GaZrSc in P63/mmc by r2SCAN meta-GGA => net moment 0.00 μB per atom
PtIrRuNb in Pmmm by r2SCAN meta-GGA => states at the Fermi level per eV per atom of its element (Nb 4d) 0.19, states at the Fermi level per eV per atom of its element (Ru 4d) 0.58, states at the Fermi level per eV per atom of its element (Ir 5d) 0.41, states at the Fermi level per eV per atom of its element (Pt 5d) 0.20
HoAlO3 in Pnma by r2SCAN meta-GGA (remark: 4f levels left out) => gap slope with pressure 9.6 meV/GPa, calculated gap slope with log volume -2.07 eV, hydrostatic bulk modulus 216 GPa
Cs3Na3Bi2 in P3m1 by r²SCAN+rVV10 => nearest neighbours (Na–Bi) 3.28 Å, nearest neighbours (Na–Na) 3.48 Å, nearest neighbours (Cs–Na) 3.65 Å, nearest neighbours (Cs–Bi) 3.84 Å
C4H4N8 in P21/c by r²SCAN+rVV10 shifted to the HSE06 gap => refractive index at long wavelengths 1.89, electronic permittivity 3.59, refractive index at 589 nm 1.99, birefringence at long wavelengths 0.774, birefringence at 589 nm 0.944, onset of direct absorption at 1 per μm 3.46 eV
ThEuSi2O7 in C2 by r²SCAN shifted to the HSE06 gap => refractive index at long wavelengths 1.76, electronic permittivity 3.11, refractive index at 589 nm 1.81, birefringence at long wavelengths 0.077, birefringence at 589 nm 0.100, onset of direct absorption at 1 per μm 3.09 eV
LiTeF5 in Cc by HSE06 hybrid DFT => calculated least direct gap 7.22 eV, calculated band gap with spin-orbit coupling 6.97 eV, calculated least direct gap with spin-orbit coupling 7.12 eV
Ga2Ca4Ge5 in P2/m by r2SCAN meta-GGA => interband ε2 (3 eV) 11, interband ε2 (5 eV) 7.3
TiGaBa2Te5 in Cmc21 by HSE06 hybrid DFT => calculated band gap 1.13 eV
Ti5Mg2C3 in R-3m by r2SCAN meta-GGA => field gradient Vzz (Mg) -2.05 ×10²¹ V/m², field gradient's asymmetry (Mg) 0.00, quadrupole coupling size (Mg) 9.89 MHz, highest NQR line (Mg) 2.97 MHz
LiPbF3 in R3c by r2SCAN meta-GGA => electrons per atom (filled shells, Pb 6s) 1.9, band centre from the valence band top (filled shells, Pb 6s) -4.28 eV, electrons per atom (filled shells, Pb 6p) 0.7, band centre from the valence band top (filled shells, Pb 6p) -2.95 eV, electrons per atom (filled shells, F 2p) 5.7, band centre from the valence band top (filled shells, F 2p) -2.18 eV
Ga3Pt5 in Cmmm by r2SCAN meta-GGA => shear modulus 52.0 GPa, Young's modulus 144 GPa, Poisson ratio 0.39, density 16.5 g/cm³, hydrostatic bulk modulus 212 GPa, universal anisotropy index 1.0
Rb2PaUSe6 in Fm-3m by r²SCAN+rVV10 => electron density of states mass 2.8 m_e, effective density of conduction states at 300 K 1.2e+20 per cm³, distance to the next conduction band of its spin 0.02 eV, hole mass 0.48 m_e, hole density of states mass 2.5 m_e, effective density of valence states at 300 K 1e+20 per cm³
Rh6CaGe3Si in P-6m2 by r2SCAN meta-GGA => reflectance (450 nm) 49 %, reflectance (550 nm) 54 %, reflectance (633 nm) 55 %, reflectance (650 nm) 55 %
BiSnSr4O in Cmcm by r²SCAN+rVV10 => electrons per atom (filled shells, Bi 6p) 4.9, band centre from the Fermi level (filled shells, Bi 6p) -1.34 eV, electrons per atom (filled shells, O 2p) 5.4, band centre from the Fermi level (filled shells, O 2p) -3.26 eV
ULiBr6 in C2/c by r²SCAN+rVV10 => calculated band gap 1.62 eV
MgBaSiS4 in P21/m by r2SCAN meta-GGA => bulk modulus 36 GPa
CsTl2SbCl6 in R3 by HSE06 hybrid DFT => calculated band gap 3.85 eV
PtRuMnTa in Pmmm by r2SCAN meta-GGA => volume 15.0 Å³ per atom
Rb3Ca2F7 in I4/mmm by r2SCAN meta-GGA => volume 18.8 Å³ per atom
CaLa2Ag2Al7 in R-3m by r2SCAN meta-GGA => mean Bader basin volume (Ca) 14.9 Å³, mean Bader basin volume (La) 23.4 Å³, mean Bader basin volume (Ag) 26.3 Å³, mean Bader basin volume (Al) 19.5 Å³
BaLuIO6 in P312 by r²SCAN with spin–orbit coupling => valence spin splitting 54 meV, conduction spin splitting 0.00 meV
C18H15Cl3PSb in P-1 by HSE06 hybrid DFT => calculated band gap 3.70 eV
C22H30O6S2 in P-1 by r²SCAN+rVV10 => energy above hull 197 meV/atom, cohesive energy 4.60 eV/atom, density 1.44 g/cm³